Calculated properties

With HSE06 on r2SCAN geometries, we obtain for a Zn atom (bonded to 4 O at 1.86 to 2.13 Å) in low-density amorphous InGaZnO4 (5.53 g/cm³) (quenched structure 5, no defects) (remark: such values missed their lab check; a learned potential made the glass; the sign means little, as η is near 1) a ⁶⁷Zn C_Q of 27.1 MHz.